First-principles data

| crystal | system | theory | remark | result |
|---|---|---|---|---|
| amorphous In-Zn oxide (In:Zn = 5:1) | O atom (neighbours In at 2.09 Å (which has 4 O), In at 2.13 Å (4 O), In at 2.26 Å (6 O), In at 2.34 Å (6 O); 2.61 Å from the defect) at an O vacancy (charge +2; the missing O was bonded to 3 In and 1 Zn; nearest metals Zn at 2.5 Å, In at 2.6 Å, In at 2.7 Å, In at 2.7 Å and In at 3.0 Å) | DFT (r2SCAN) | such values missed their lab check; a learned potential made the glass | ¹⁷O C_Q -2.15 MHz; electric field gradient asymmetry parameter 0.52 |
| the reaction SiH3SiH2SiH2* → SiH3SiH2* + SiH2* on Sc/Si-terminated ScSi(010) (axes c < a < b) | - | rev-vdW-DF2 | this method missed its lab check; the program warned about an electronic state | E_a from the adsorbed reactant 0.58 eV |